DFT results

We ran rigid-ion Morse (force field) on Li<sub>8</sub>SnO<sub>6</sub> [P6<sub>3</sub>cm] and found that its Voigt–Reuss–Hill shear modulus is 21.16 GPa, its E<sub>VRH</sub> is 59.39 GPa, its elastic tensor component C<sub>11</sub> is 125.2 GPa, its elastic tensor component C<sub>12</sub> is 100.9 GPa, its elastic tensor component C<sub>13</sub> is 75.87 GPa and its elastic tensor component C<sub>33</sub> is 165.1 GPa.
We ran MACE-MPA-0 (machine-learned potential) on TiTaSi2 [Pmm2] and found that its Voigt–Reuss–Hill shear modulus is 47.12 GPa, its E<sub>VRH</sub> is 124.5 GPa, its ν<sub>H</sub> is 0.321, its v<sub>L</sub> (polycrystal) is 4.787 km/s, its shear sound speed (polycrystalline) is 2.458 km/s and its Debye characteristic temperature from elastic data is 331.1 K.
When LiBaGaF<sub>6</sub> [P312] is calculated with PET-MAD-S 1.6 (machine-learned potential), the Voigt–Reuss–Hill shear modulus is 22.19 GPa, the E<sub>VRH</sub> is 58.58 GPa, the elastic tensor component C<sub>11</sub> is 82.93 GPa, the elastic tensor component C<sub>12</sub> is 36.21 GPa, the elastic tensor component C<sub>13</sub> is 39.94 GPa and the elastic tensor component C<sub>33</sub> is 90.23 GPa.
We ran MACE-MPA-0 (machine-learned potential) on KBiHf<sub>2</sub>O<sub>6</sub> [C2/m] and found that its Voigt–Reuss–Hill shear modulus is 35.22 GPa, its E<sub>VRH</sub> is 94.15 GPa, its ν<sub>H</sub> is 0.337, its v<sub>L</sub> (polycrystal) is 4.780 km/s, its shear sound speed (polycrystalline) is 2.373 km/s and its Debye characteristic temperature from elastic data is 299.2 K.
When SrSe [Fm-3m] (in the SrTe lattice) is calculated with GGA-PBEsol, the Voigt–Reuss–Hill shear modulus is 17.52 GPa, the E<sub>VRH</sub> is 39.48 GPa, the elastic tensor component C<sub>11</sub> is 36.13 GPa, the elastic tensor component C<sub>12</sub> is 8.36 GPa and the elastic tensor component C<sub>44</sub> is 20.47 GPa.
We ran PET-OMat-S+D3(BJ) (machine-learned potential) on Li<sub>7</sub>NbAs<sub>4</sub> [C2/c] and found that its Voigt–Reuss–Hill shear modulus is 26.25 GPa, its E<sub>VRH</sub> is 65.63 GPa, its ν<sub>H</sub> is 0.250, its v<sub>L</sub> (polycrystal) is 4.748 km/s, its shear sound speed (polycrystalline) is 2.741 km/s and its Debye characteristic temperature from elastic data is 349.1 K.
We ran PET-OMAD-S (machine-learned potential) on ordered HfS<sub>1.75</sub>Se<sub>0.25</sub> [R3m] and found that its Voigt–Reuss–Hill shear modulus is 28.76 GPa, its E<sub>VRH</sub> is 71.00 GPa, its elastic tensor component C<sub>11</sub> is 85.52 GPa, its elastic tensor component C<sub>12</sub> is 25.20 GPa, its elastic tensor component C<sub>13</sub> is 21.47 GPa and its elastic tensor component C<sub>33</sub> is 93.70 GPa.
When ordered HgS<sub>0.25</sub>Se<sub>0.25</sub>Te<sub>0.5</sub> [Pm] is calculated with Stillinger-Weber (force field), the Voigt–Reuss–Hill shear modulus is 16.30 GPa, the E<sub>VRH</sub> is 43.99 GPa, the ν<sub>H</sub> is 0.349, the v<sub>L</sub> (polycrystal) is 2.948 km/s, the shear sound speed (polycrystalline) is 1.418 km/s and the Debye characteristic temperature from elastic data is 152.9 K.
When Ge9Si [R3m] is calculated with MACE-MPA-0 (machine-learned potential), the Voigt–Reuss–Hill shear modulus is 43.20 GPa, the E<sub>VRH</sub> is 108.7 GPa, the elastic tensor component C<sub>11</sub> is 140.0 GPa, the elastic tensor component C<sub>12</sub> is 46.31 GPa, the elastic tensor component C<sub>13</sub> is 38.09 GPa and the elastic tensor component C<sub>33</sub> is 148.2 GPa.
When In2AlP2Sb [I-4m2] is calculated with GGA-PBE, the Voigt–Reuss–Hill shear modulus is 28.49 GPa, the E<sub>VRH</sub> is 73.08 GPa, the elastic tensor component C<sub>11</sub> is 103.8 GPa, the elastic tensor component C<sub>12</sub> is 25.03 GPa and the elastic tensor component C<sub>13</sub> is 42.41 GPa.
We ran PET-OMAD-S (machine-learned potential) on InGaAlN<sub>3</sub> [Cm] and found that its Voigt–Reuss–Hill shear modulus is 80.08 GPa and its E<sub>VRH</sub> is 206.9 GPa.
When SnPt<sub>2</sub>S<sub>6</sub> [P-3m1] is calculated with PBE+D3(BJ), the Voigt–Reuss–Hill shear modulus is 32.87 GPa, the E<sub>VRH</sub> is 80.78 GPa, the elastic tensor component C<sub>11</sub> is 182.5 GPa, the elastic tensor component C<sub>12</sub> is 53.90 GPa and the elastic tensor component C<sub>13</sub> is 24.82 GPa.
When Mn2TiSnO6 [R3] is calculated with MACE-MPA-0 (machine-learned potential), the Voigt–Reuss–Hill shear modulus is 64.50 GPa, the E<sub>VRH</sub> is 170.9 GPa, the elastic tensor component C<sub>11</sub> is 279.8 GPa, the elastic tensor component C<sub>12</sub> is 143.2 GPa, the elastic tensor component C<sub>13</sub> is 107.9 GPa and the elastic tensor component C<sub>33</sub> is 213.5 GPa.
We ran PET-MAD-S 1.6 (machine-learned potential) on SrHgAsBr [Pmm2] and found that its Voigt–Reuss–Hill shear modulus is 8.37 GPa, its E<sub>VRH</sub> is 22.07 GPa, its ν<sub>H</sub> is 0.318, its v<sub>L</sub> (polycrystal) is 2.312 km/s, its shear sound speed (polycrystalline) is 1.195 km/s and its Debye characteristic temperature from elastic data is 126.3 K.
We ran GGA-PBEsol on ZnSnN<sub>2</sub> [R3m] and found that its Voigt–Reuss–Hill shear modulus is 59.98 GPa, its E<sub>VRH</sub> is 157.6 GPa, its elastic tensor component C<sub>11</sub> is 254.3 GPa, its elastic tensor component C<sub>12</sub> is 108.2 GPa, its elastic tensor component C<sub>13</sub> is 76.35 GPa and its elastic tensor component C<sub>33</sub> is 241.9 GPa.
When YCuSe2 [P21/c] is calculated with PET-OMat-S+D3(BJ) (machine-learned potential), the Voigt–Reuss–Hill shear modulus is 34.93 GPa and the E<sub>VRH</sub> is 90.19 GPa.
We ran MACE-MPA-0 (machine-learned potential) on TlGaBi<sub>2</sub> [P-4m2] (remark: doubtful) and found that its Voigt–Reuss–Hill shear modulus is 6.34 GPa, its E<sub>VRH</sub> is 17.92 GPa and its ν<sub>H</sub> is 0.413.
We ran SevenNet-0 (machine-learned potential) on MgAg<sub>2</sub>SiTe<sub>4</sub> [Ama2] (remark: doubtful: it relaxed to a cell whose proportions differ from the given one's by over 8%) and found that its Voigt–Reuss–Hill shear modulus is 8.00 GPa, its E<sub>VRH</sub> is 22.40 GPa, its frequency of the highest optical mode at Γ in the computed cell is 318.5 cm^-1 and its ΔE relative to the I-4 configuration is 74.86 meV per atom.
When WZ InP is calculated with GGA-PBEsol, the Voigt–Reuss–Hill shear modulus is 31.93 GPa, the E<sub>VRH</sub> is 82.61 GPa, the elastic tensor component C<sub>11</sub> is 113.0 GPa, the elastic tensor component C<sub>12</sub> is 49.08 GPa and the elastic tensor component C<sub>13</sub> is 36.52 GPa. In experiments on InP (F-43m), the Young's modulus is 86 GPa. In experiments on InP (zincblende, F-43m), the shear modulus is 36.5 GPa (isotropic polycrystal average).
We ran PET-MAD-S 1.6 (machine-learned potential) on SrPt2 [Fd-3m] and found that its Voigt–Reuss–Hill shear modulus is 63.92 GPa, its E<sub>VRH</sub> is 162.9 GPa, its elastic tensor component C<sub>11</sub> is 191.3 GPa, its elastic tensor component C<sub>12</sub> is 84.61 GPa, its elastic tensor component C<sub>44</sub> is 72.13 GPa and its ν<sub>H</sub> is 0.274.
We ran AM05 on ordered Sn<sub>0.25</sub>Si<sub>0.75</sub> [P-4m2] and found that its Voigt–Reuss–Hill shear modulus is 46.92 GPa, its E<sub>VRH</sub> is 116.1 GPa, its elastic tensor component C<sub>11</sub> is 142.9 GPa, its elastic tensor component C<sub>12</sub> is 27.65 GPa and its elastic tensor component C<sub>13</sub> is 50.01 GPa.
When half-Heusler TiNiGe is calculated with MACE-MPA-0+D3(BJ) (machine-learned potential), the Voigt–Reuss–Hill shear modulus is 70.50 GPa, the E<sub>VRH</sub> is 182.7 GPa, the elastic tensor component C<sub>11</sub> is 227.4 GPa, the elastic tensor component C<sub>12</sub> is 109.9 GPa, the elastic tensor component C<sub>44</sub> is 79.63 GPa and the ν<sub>H</sub> is 0.296.
We ran EAM (force field) on NiTi austenite and found that its Voigt–Reuss–Hill shear modulus is 42.92 GPa, its E<sub>VRH</sub> is 116.0 GPa, its elastic tensor component C<sub>11</sub> is 145.8 GPa, its elastic tensor component C<sub>12</sub> is 121.5 GPa, its elastic tensor component C<sub>44</sub> is 92.59 GPa and its ν<sub>H</sub> is 0.351. In the lab, it shows a Young's modulus of 83 GPa (austenite), a C11 of 180 GPa (B2), a C12 of 150 GPa (B2), a C44 of 40 GPa (B2) and a Poisson's ratio of 0.33 (austenite, typical value for wire). In the lab, NiTi (phase not stated) shows a shear modulus of 27 GPa (parent (austenite) phase).
We ran SevenNet-0 (machine-learned potential) on Y3AlN4 [R-3m] (on the lattice of Y3ScN4) and found that its Voigt–Reuss–Hill shear modulus is 41.32 GPa, its E<sub>VRH</sub> is 112.5 GPa, its elastic tensor component C<sub>11</sub> is 206.1 GPa, its elastic tensor component C<sub>12</sub> is 118.0 GPa, its elastic tensor component C<sub>13</sub> is 74.57 GPa and its elastic tensor component C<sub>33</sub> is 275.2 GPa.
We ran MACE-MPA-0 (machine-learned potential) on CrFeB<sub>8</sub> [P2/m] and found that its Voigt–Reuss–Hill shear modulus is 201.2 GPa and its E<sub>VRH</sub> is 485.3 GPa.
When ordered AgIn<sub>0.5</sub>Al<sub>0.5</sub>Se<sub>2</sub> [Ama2] is calculated with MACE-MPA-0 (machine-learned potential), the Voigt–Reuss–Hill shear modulus is 11.62 GPa, the E<sub>VRH</sub> is 32.01 GPa, the frequency of the highest optical mode at Γ in the computed cell is 384.7 cm^-1, the ΔE relative to the I-4 configuration is 41.08 meV per atom, the ν<sub>H</sub> is 0.378 and the v<sub>L</sub> (polycrystal) is 3.391 km/s.
When ZnSnSe<sub>2</sub> [Pm] is calculated with GGA-PBEsol, the Voigt–Reuss–Hill shear modulus is 12.16 GPa and the E<sub>VRH</sub> is 32.70 GPa.
We ran r²SCAN on SiGe [P-3m1] and found that its Voigt–Reuss–Hill shear modulus is 62.55 GPa, its E<sub>VRH</sub> is 150.7 GPa, its elastic tensor component C<sub>11</sub> is 176.8 GPa, its elastic tensor component C<sub>12</sub> is 46.84 GPa and its elastic tensor component C<sub>13</sub> is 30.68 GPa.
We ran PET-OMat-S (machine-learned potential) on ZrSiC<sub>2</sub> [P3m1] and found that its Voigt–Reuss–Hill shear modulus is 40.86 GPa, its E<sub>VRH</sub> is 112.7 GPa, its elastic tensor component C<sub>11</sub> is 271.0 GPa, its elastic tensor component C<sub>12</sub> is 91.70 GPa, its elastic tensor component C<sub>13</sub> is 87.44 GPa and its elastic tensor component C<sub>33</sub> is 323.5 GPa.
When PbSnO<sub>3</sub> [Pm-3m] (in the PbTiO<sub>3</sub> lattice) is calculated with GGA-PBE, the Voigt–Reuss–Hill shear modulus is 113.4 GPa, the E<sub>VRH</sub> is 292.9 GPa, the elastic tensor component C<sub>11</sub> is 415.4 GPa, the elastic tensor component C<sub>12</sub> is 143.6 GPa and the elastic tensor component C<sub>44</sub> is 100.5 GPa.
When In2Ga2AlSb5 [C2221] is calculated with PET-OMAD-S (machine-learned potential), the Voigt–Reuss–Hill shear modulus is 23.18 GPa, the E<sub>VRH</sub> is 59.16 GPa, the frequency of the highest optical mode at Γ in the computed cell is 300.9 cm^-1, the ΔE relative to the C2 configuration is 0.340 meV per atom, the ν<sub>H</sub> is 0.276 and the empirically estimated Vickers hardness is 3.500 GPa.
When Sr<sub>3</sub>Nb<sub>2</sub>ZrO<sub>9</sub> [P-3m1] is calculated with SevenNet-l3i5 (machine-learned potential), the Voigt–Reuss–Hill shear modulus is 64.59 GPa, the E<sub>VRH</sub> is 171.4 GPa, the elastic tensor component C<sub>11</sub> is 247.5 GPa, the elastic tensor component C<sub>12</sub> is 113.0 GPa, the elastic tensor component C<sub>13</sub> is 134.0 GPa and the elastic tensor component C<sub>33</sub> is 227.4 GPa.